Task: estimate the r2SCAN result for In2AlAs2Sb in I-4m2.
Answer: hole mass (harmonic mean over directions) 0.094 m_e

Q: What does r2SCAN give for Na3As-type Na3Sb?
A: The hole mass (harmonic mean over directions) is 0.354 m_e.